amorphous InGaZnO4, In atom (bonded to 5 O; to 6 O without the defect; 2.34 Å from the defect) at an O vacancy (charge +2; the missing O was bonded to 2 In and 2 Zn; nearest metals Zn at 2.1 Å, In at 2.3 Å, In at 2.4 Å, Zn at 2.6 Å and Ga at 3.2 Å) | r2SCAN (remark: such values missed their lab check, which had only other elements; a learned potential made the glass) | quadrupole coupling C_Q of ¹¹⁵In -116 MHz | field-gradient asymmetry η 0.89